Calculated properties

HSE06 hybrid DFT predicts that SnSi2Ge [Imm2] has an energy of mixing ΔE_mix (reference states: SnSi3 and SnGe3, both in space group Imm2) of 11.95 meV atom⁻¹.